DFT results

| crystal | space group | case | functional | mean distance from Bi to its 3 nearest neighbours [Å] | mean distance from Sb to its 3 nearest neighbours [Å] |
|---|---|---|---|---|---|
| monoclinic Cs3RbSn4Bi2Sb2 | Pm, monoclinic | superlattice, 2/2 stacking | r2SCAN | 3.002 | 2.962 |